Calculated properties

Within r2SCAN with hybrid band edges, a-Hf0.6In0.4O1.8/GaN (remark: a learned potential made the glass) is found to have a valence band offset (VBO, barrier for holes) of 1.171 eV. Within r2SCAN with HSE06 band edges, NbPb on an a-HfO2 substrate (remark: a learned potential made the glass; doubtful) is found to have a hole barrier height of 3.554 eV. Within DFT-r2SCAN, ZnTe(001) with a LaCu2 overlayer is found to have an interface energy per unit area of -0.88 J/m². the In0.125Al0.875Sb/AlAs0.375Sb0.625 heterojunction on GaSb(001) was studied in HSE06+SOC, where its ΔE_c (AlAs0.375Sb0.625 relative to In0.125Al0.875Sb) equals -0.267 eV, its ΔE_v (In0.125Al0.875Sb relative to AlAs0.375Sb0.625) equals 0.242 eV, its calculated band gap E_g of In0.125Al0.875Sb equals 1.352 eV and its calculated band gap E_g of AlAs0.375Sb0.625 equals 1.326 eV. Within r2SCAN+rVV10, the SrO(001) (rock salt type)–Cu3Au(111) interface (remark: this method failed a lab check: a work of adhesion's change between two substrates) is found to have a reversible work per unit area to separate the interface into two free surfaces of 0.94 J/m², a W_adh (upper limit 2 × metal surface energy) of 0.94 J/m² and a wetting angle of 115 °. Within r2SCAN with hybrid band edges, a-Hf0.9Si0.1O2/GaN (remark: a learned potential made the glass) is found to have a valence band offset (VBO, barrier for holes) of 1.184 eV. cubic ZrB12(100) covered by cubic Ni(100) was studied in r2SCAN+rVV10, where its work per unit area to separate the interface into two free surfaces equals 4.41 J/m², its shortest interatomic distance across the interface equals 2.04 angstrom and its contact potential difference equals 1.11 eV. rhombohedral NaNO3(0001)/orthorhombic OsSb2(110) was studied in r2SCAN+rVV10 with HSE06 band edges, where its ΔE_v (NaNO3 relative to OsSb2) equals -2.99 eV and its ΔE_c (NaNO3 relative to OsSb2) equals 1.26 eV. Within r2SCAN+rVV10 with dielectric-dependent hybrid r2SCAN band edges, tetragonal CdGeAs2(101)/tetragonal CdSiAs2(101), fit 2 (remark: not checked against measurements) is found to have a ΔE_v (CdGeAs2 relative to CdSiAs2) of 0.26 eV and a ΔE_c (CdGeAs2 relative to CdSiAs2) of -0.82 eV. Within HSE06 with r2SCAN's spin-orbit shift, HfSSe on WSSe is found to have a calculated band gap E_g of WSSe of 1.904 eV and a calculated band gap E_g of HfSSe of 1.411 eV. Within r2SCAN+rVV10, tetragonal HgCdTe2(001) [zincblende (100)] covered by monoclinic CuNbO3(110) is found to have a work per unit area to separate the interface into two free surfaces of 0.53 J/m², a shortest interatomic distance across the interface of 2.59 angstrom and an interface dipole potential of 0.64 eV. Fm-3m TiC(100) on F-43m ScAuSn(100) was studied in r2SCAN+rVV10, where its shortest interatomic distance across the interface equals 2.15 angstrom and its interface dipole potential equals 0.38 eV. tetragonal Sr3SiO5(100)/trigonal SrMg2As2(10-11) was studied in r2SCAN+rVV10 with HSE06 band edges, where its ΔE_v (Sr3SiO5 relative to SrMg2As2) equals -2.73 eV and its ΔE_c (Sr3SiO5 relative to SrMg2As2) equals 1.02 eV. amorphous Al0.8Sn0.2O1.37N0.15 on GaN was studied in r2SCAN with hybrid band edges (remark: a learned potential made the glass), where its valence band offset (VBO, barrier for holes) equals 0.832 eV. Within dielectric-dependent hybrid r2SCAN, O2Ti in I41/amd is found to have a calculated energy band gap of 3.89 eV. As measured, O2Ti (phase not stated) has a band gap of 3.2 eV. Within r2SCAN+rVV10, F-43m GaP(110) on P42/mnm SnO2(110) is found to have a work per unit area to separate the interface into two free surfaces of 1.51 J/m², a shortest interatomic distance across the interface of 1.67 angstrom and an interface dipole potential of -0.86 eV. cubic GaSb(110)/cubic La2Zr2O7(110) was studied in r2SCAN+rVV10 with HSE06 band edges, where its ΔE_v (GaSb relative to La2Zr2O7) equals 3.34 eV and its ΔE_c (GaSb relative to La2Zr2O7) equals -1.60 eV. Pm-3m HfIr3(100) on P21/m Y2S3(10-1) was studied in r2SCAN+rVV10, where its shortest interatomic distance across the interface equals 2.32 angstrom and its interface dipole potential equals 1.68 eV. amorphous Hf0.5Y0.5O1.5N0.17 on 4H-SiC was studied in dielectric-dependent PBE0 (remark: a learned potential made the glass), where its calculated insulator bandgap E_g equals 4.985 eV. Within DFT-r2SCAN, β-Ga2O3(001) with a ScSn2 overlayer is found to have an interface energy per unit area of -2.25 J/m². 4H-SiC(0001) with an YAs overlayer was studied in DFT-r2SCAN, where its interface energy per unit area equals 2.05 J/m². a-Ca0.8Sc0.2O1.1/GaN was studied in r2SCAN with hybrid band edges (remark: a learned potential made the glass; this method failed a lab check: barrier for electrons), where its conduction band offset (CBO, barrier for electrons) equals 1.083 eV. Within r2SCAN+rVV10, Cmcm SrSn(010) on R-3m RbLuSe2(10-14) (remark: this method failed a lab check: work of separation) is found to have a work per unit area to separate the interface into two free surfaces of 0.39 J/m². Within r2SCAN+rVV10, InSe(0001) (P-6m2) covered by cubic CdS(111)A is found to have a work per unit area to separate the interface into two free surfaces of 0.37 J/m², a shortest interatomic distance across the interface of 3.06 angstrom and an interface dipole potential of 0.38 eV. Within r2SCAN+rVV10, orthorhombic GeS(100) covered by monoclinic La2Si2O7(001) is found to have a work per unit area to separate the interface into two free surfaces of 0.49 J/m², a shortest interatomic distance across the interface of 1.94 angstrom and an interface dipole potential of 0.39 eV. Within DFT-r2SCAN, crystalline Mo3Zn on an a-Al2O3 substrate (remark: a learned potential made the glass; this method failed its lab check) is found to have an effective work function of the metal on the dielectric of 4.315 eV. Within r2SCAN+rVV10 with HSE06 band edges, the YAlO3(001) (orthorhombic perovskite type)–Sn(100) interface is found to have an electron barrier height of 3.54 eV. tetragonal HfSiS(001) covered by cubic ThGe(100) was studied in r2SCAN+rVV10, where its work per unit area to separate the interface into two free surfaces equals 0.92 J/m², its shortest interatomic distance across the interface equals 2.42 angstrom and its contact potential difference equals -0.76 eV. Within r2SCAN+rVV10, Cmcm VB(010) on F-43m InSb(100) (remark: this method failed a lab check: work of separation) is found to have a work per unit area to separate the interface into two free surfaces of 2.92 J/m². Within r2SCAN+rVV10, cubic AlP(110)/tetragonal InGaP2(100) [zincblende (110)], fit 3 (remark: this method missed its lab check) is found to have a ΔE_v (AlP relative to InGaP2) of -0.82 eV and a ΔE_c (AlP relative to InGaP2) of -0.32 eV. SiO2(001) (I-42d) covered by cubic LiBr(100) was studied in r2SCAN+rVV10, where its shortest interatomic distance across the interface equals 1.77 angstrom. Within a dielectric-dependent hybrid+SOC, the LaAl0.25Y0.75O3/LaSc0.25In0.75O3 heterojunction on LaSc0.25In0.75O3(001) is found to have a ΔE_v (LaAl0.25Y0.75O3 relative to LaSc0.25In0.75O3) of -0.096 eV, a calculated band gap E_g of LaAl0.25Y0.75O3 of 6.608 eV and a calculated band gap E_g of LaSc0.25In0.75O3 of 5.433 eV.